| Compound | Space group | Theory | Shear modulus (Hill average) [GPa] | Young's modulus (Hill average) [GPa] | Poisson's ratio (Hill average) | Longitudinal speed of sound in a polycrystal [km/s] | Transverse speed of sound in a polycrystal [km/s] | Elastic Debye temperature [K] |
|---|---|---|---|---|---|---|---|---|
| ordered CdTe0.5Se0.5 | P-4m2 | PBEsol | 14.70 | 39.88 | 0.356 | 3.388 | 1.600 | 170.3 |